Computed values

Crystal; Symmetry; System; Theory; Calculated direct band gap [eV]
C10H12N2; P21/c; at 1.5 GPa; evGW@r²SCAN; 6.723